First-principles data

When octafluorocyclobutane adsorbed on α-cristobalite SiO2(101) with 2.4 OSiMe3 and 2.4 OH per nm² (not dissociated, surface concentration 0.61E14 cm-2) is calculated with HSE06-D3//r²SCAN+rVV10 (remark: not checked against measurements; distant slab atoms move, so it may depend on the cell's size; one of several forms of this termination), the adsorption energy (negative if bound) is -0.14 eV.

We ran r²SCAN on rescaled PBEsol geometries on a freestanding 0.2-nm-thick (0001)-oriented thin film of Co (space group P6_3/mmc, no. 194) (conduction along [11-20] at 300 K, thickness of 1 atomic plane) (remark: not checked against measurements) and found that its ballistic conductance per width (Fermi level shifted by -0.2 eV) is 6.32 G₀/nm, its ballistic conductance per width (Fermi level shifted by -0.1 eV) is 6.53 G₀/nm, its ballistic conductance per width (Fermi level shifted by +0.1 eV) is 5.94 G₀/nm and its ballistic conductance per width (Fermi level shifted by +0.2 eV) is 5.82 G₀/nm.

We ran LC-ωPBE-D3(BJ)/SMD//B3LYP-D4 on the aqueous reaction HfF3-OSi(OH)3 + H3PO4 (Hf–O cleavage, Hf silicate cluster model) (1 M etchant, 3 more waters treated explicitly, bond from the metal to the incoming group forms first) (remark: this method missed its lab check; includes the metal's uptake of water; the metal may hold too few waters; forms with a further bridge, which can be much lower, were left out) and found that its Gibbs energy of the reactant complex relative to the separated reactants (25 °C) is -78.1 kJ/mol, its Gibbs energy of the first intermediate relative to the separated reactants (with the bond whole and a new group other than water on the metal, 25 °C) is -41.3 kJ/mol, its Gibbs energy of the second intermediate relative to the separated reactants (with the bond whole and a new group other than water on the metal, 25 °C) is -98.5 kJ/mol, its Gibbs energy of the third transition state relative to the separated reactants (H transfer, 25 °C) is -82.4 kJ/mol, its Gibbs energy of the third intermediate relative to the separated reactants (with the bond whole and a new group other than water on the metal, 25 °C) is -87.5 kJ/mol and its Gibbs energy of the product complex relative to the separated reactants (25 °C) is -95.8 kJ/mol.

When La-substituted wurtzite AlN (8.33% cation-site substitution) ((0001)-oriented film at +2% biaxial strain, single Al44La4N48 special quasirandom structure) is calculated with r²SCAN+rVV10, the density is 3.664 g/cm³, the effective polar phonon frequency (perpendicular to c) is 562 cm-1 and the effective polar phonon frequency (along c) is 510 cm-1.

When the reaction Mo(C6H6)2 → Mo(C6H6)* + C6H6* at a full inhibitor layer of butanethiol (bound by BuSH → C4H9* + S* + ½ H2; 2.7 per nm²) on pristine W(110) (in-plane cell area 1.48 nm², pressure of the gas 10 Pa) is calculated with transition-state theory on optB88-vdW//r²SCAN+rVV10 (remark: not checked against measurements; from a constrained structure, not a true saddle; the inhibitors move aside, over an unknown barrier; with estimated vibrations), the log10 of the rate constant of the reaction from the adsorbed state in s⁻¹ (250 °C) is -6.9.

When a Ge atom (bonded to 4 Ge at 2.43 to 2.53 Å; 1.4 Å into the Ge from the interface) in a stack of Ge(001) with an overlayer of GeO2 (model 2) is calculated with HSE06 ΔSCF (remark: atoms' shifts narrowly missed their lab check; one small model of the interface), the core-level Ge 2p binding-energy shift (relative to the mean line inside the Ge) is 0.08 eV.

When t-phase Hf0.5Zr0.5O2 (space group P42/nmc) with 9.38 cation% Ti (zero external stress, random alloy modelled by one Zr15Hf14Ti3O64 SQS) is calculated with r²SCAN+rVV10, the effective coordination number of O is 3.1 and the mean bond length of O is 2.106 Å.

When cleavage of hydrogen from surface-bound CH3C(CH2)CH3, with CH3C(CH2)CH2 and H both staying adsorbed, on tetragonal MoSi2(112) terminated by silicon is calculated with rev-vdW-DF2, the C-H distance in the transition state (breaking bond) is 1.39 Å, the magnitude of the transition state's imaginary frequency (rigid slab) is 898 cm-1, the net Bader charge on the adsorbate in the transition state is -0.60 e and the zero-point correction to the forward barrier is -0.17 eV.

When Ru-site Mn at the (110) generalized stacking fault, at the energy maximum along the [001] slip path, in AlRu (space group Pm-3m, no. 221) is calculated with DFT (r2SCAN) (remark: this method probably overstates the magnetism), the magnetic moment of Mn (on the site nearest the fault plane) is 3.68 μB and the magnetic moment of Mn (far from the fault) is 3.43 μB.

We ran HSE06 on r²SCAN geometries on an In atom (bonded to 6 O; 3.81 Å from the defect) at an O vacancy holding one H (charge +1; as H on metal; the missing O was bonded to 1 In, 2 Ga and 1 Zn; nearest metals Ga at 1.8 Å, In at 2.0 Å, Ga at 2.5 Å, Zn at 2.6 Å and Ga at 3.7 Å) in amorphous In-Ga-Zn oxide (In:Ga:Zn = 1:2:1) (remark: such values missed their lab check, which had only other elements; a learned potential made the glass) and found that its quadrupole coupling C_Q of ¹¹⁵In is -118 MHz.

When a surface O atom (bonded to H and Ga, and to Ru of the adsorbate; donating an H bond to O; 0.4 Å below the adsorbate-free surface's top heavy atom) beside intact adsorbed RuO4 on amorphous InGaZnO4 bearing 6.9 OH groups per square nanometer (coverage = 0.86/nm2) is calculated with r²SCAN ΔSCF on r²SCAN+rVV10 geometries (remark: its lab check passed, but had no case like this; one small patch, and a learned potential made the glass; the surface is metastable, as it has a lower form), the initial-state part of the O 1s shift (relative to the substrate's own line) is 0.54 eV.

When the gas-phase reaction AlH2Cl → AlHCl + H is calculated with a collision-limit estimate on ωB97M-V//PBE0-D3(BJ) (remark: not checked against measurements), the log10 of an upper bound on the high-pressure rate constant in s⁻¹ (200 °C) is -22.4, the log10 of an upper bound on the high-pressure rate constant in s⁻¹ (300 °C) is -15.6 and the log10 of an upper bound on the high-pressure rate constant in s⁻¹ (400 °C) is -10.7.

We ran ωB97M-V//ωB97X-D3(BJ) on the gas-phase dissociative electron attachment e⁻ + TiCl3(NEtMe) → TiCl2(NEtMe) + Cl⁻ (remark: not checked against measurements) and found that its thermochemical threshold energy at 0 K is 0.39 eV.

When a C atom (bonded to 2 H, C and I) of intact adsorbed EtI on bare TiN(100) (coverage 0.86 per nm²) is calculated with RPBE ΔSCF on r²SCAN+rVV10 geometries (remark: its lab check passed, but had no case like this), the core-level C 1s binding energy (from the Fermi level, calibrated to one measured line) is 285.08 eV.

We ran transition-state theory on r²SCAN+rVV10 on the etch step (*Si)Si(OH)3 + H2O2(g) → *Si(OH) + Si(OH)4(g) (H2O2 breaking the last Si-Si back bond; once the site has reacted with 2 H2O) on (2×1) Si(100) with H on every dimer atom, one each (surface unit cell of 1.18 nm²) (remark: this method missed its lab check on barriers; a lower path may exist) and found that its log10 of the rate of crossing the barrier in s⁻¹ (from the gas at 1 Torr, per free site, 25 °C) is -4.2, its log10 of the rate of crossing the barrier in s⁻¹ (from the gas at 1 Torr, per free site, 250 °C) is -2.0, its log10 of the rate of crossing the barrier in s⁻¹ (from the gas at 1 Torr, per free site, 600 °C) is -0.7, its log10 of the rate constant of crossing the barrier in s⁻¹ (from the adsorbed state, 25 °C) is -1.0, its log10 of the rate constant of crossing the barrier in s⁻¹ (from the adsorbed state, 250 °C) is 4.4 and its log10 of the rate constant of crossing the barrier in s⁻¹ (from the adsorbed state, 600 °C) is 7.4.

When single Sc adatom on a free-standing pristine 1H-MoTe2 monolayer is calculated with r²SCAN+rVV10 (remark: not checked against measurements; assumes that the spin changes freely), the barrier to pass through the sheet from its deepest site is 2.51 eV.